DFT (PBEsol) run on ordered InP0.5Sb0.5 [Pm], point defect Cd_In (site 4 of 6), site fraction 1/12 (remark: doubtful) finished: substitution energy = 0.4 eV
DFT (PBEsol) run on YAgSSe [P21], point defect Cl_Se, site fraction 1/8 finished: substitution energy = 0.4 eV
DFT (r2SCAN) run on Ag3Cu2InSn2 [Pm], Cd substituting for Ag (next to 2 Ag, 4 Cu, 2 In and 3 Sn), 1 in 12 finished: substitution energy = 0.1 eV
hybrid DFT (HSE06) run on ordered In0.2Ga0.2Al0.6Sb [P1], point defect Zn_Al (site 3 of 3), site fraction 1/9 (remark: doubtful: it includes the strain energy of another functional's geometry) finished: substitution energy = 0.8 eV
DFT (LDA) run on SnGe4Si [P1], point defect Pb_Sn (next to 2 Ge and 2 Si), site fraction 1/4 (remark: doubtful: it includes the strain energy of another functional's geometry) finished: substitution energy = 0.7 eV
r²SCAN+SOC run on Ti2Pt2SSe7 [P3m1], Cl substituting for Se (site 6 of 7), 1 in 21 (remark: doubtful: it includes the strain energy of another functional's geometry) finished: substitution energy = -1.0 eV
MACE-MPA-0 (machine-learned potential) run on ordered TaMoSe2.5Te1.5 [P3m1], point defect Bi_Te (site 1 of 3), site fraction 1/9 (remark: doubtful: it includes the strain energy of another functional's geometry) finished: substitution energy = 0.9 eV
DFT (r2SCAN) run on hexagonal Ga2S3, point defect Ti_Ga (site 1 of 2), site fraction 1/12 finished: substitution energy = -1.1 eV
DFT (LDA) run on In5GaAs3Sb3 [Pmm2], Sn substituting for In (site 5 of 5), 1 in 10 (remark: doubtful: it includes the strain energy of another functional's geometry) finished: substitution energy = 0.7 eV
DFT (PBEsol) run on CsBeBr3 [R3m], point defect Cl_Br, site fraction 1/27 finished: substitution energy = -0.4 eV
SOGGA11 run on BeHg6Te7 [R3], point defect Ga_Hg (site 1 of 2), site fraction 1/12 (remark: doubtful: it includes the strain energy of another functional's geometry) finished: substitution energy = 0.5 eV
PET-MAD-S 1.6 (machine-learned potential) run on Pd9Cu2Zn [P4/mmm], Cd substituting for Zn, 1 in 4 finished: substitution energy = 0.3 eV
hybrid DFT (HSE06) run on CsCl-type PdIn, point defect As_In, site fraction 1/16 (remark: doubtful) finished: substitution energy = 1.0 eV
DFT (PBEsol) run on Zr2ZnN [R-3m], point defect Ti_Zr, site fraction 1/14 finished: substitution energy = -0.1 eV
DFT (r2SCAN) run on Mn2CoZn [P4mm], point defect Cu_Co, site fraction 1/8 (remark: doubtful: it includes the strain energy of another functional's geometry) finished: substitution energy = 1.0 eV
PET-OMat-S (machine-learned potential) run on RbCdCrCl6 [P312], point defect Ti_Cr, site fraction 1/6 finished: substitution energy = -2.1 eV
MACE-MPA-0 (machine-learned potential) run on La6SbTe3S2 [C2/m], point defect P_S, site fraction 1/6 finished: substitution energy = 0.8 eV
r²SCAN+SOC run on ordered In0.875Ga0.125Te [C2], point defect Cd_In (site 5 of 5), site fraction 1/14 (remark: doubtful: it includes the strain energy of another functional's geometry) finished: substitution energy = 0.2 eV
r²SCAN+SOC run on NaCd4As3 [R-3m], Al substituting for Cd (3-fold site), 1 in 16 (remark: doubtful: it includes the strain energy of another functional's geometry) finished: substitution energy = 0.1 eV
DFT (r2SCAN) run on Ga4Al4NP7 [P1], In substituting for Ga (site 1 of 4), 1 in 8 finished: substitution energy = 0.6 eV
hybrid DFT (HSE06) run on C54 TiSi2 [Fddd], Ca substituting for Ti, 1 in 12 finished: substitution energy = 4.1 eV
hybrid DFT (HSE06) run on L12 TaCo3 [Pm-3m], point defect Hf_Co, site fraction 1/24 finished: substitution energy = 1.1 eV
hybrid DFT (HSE06) run on Ta6VRu [I4/mmm], point defect Cu_Ru, site fraction 1/4 finished: substitution energy = 2.5 eV
DFT (r2SCAN) run on Heusler MnCo2Si [Fm-3m], Ca substituting for Mn, 1 in 8 finished: substitution energy = 3.1 eV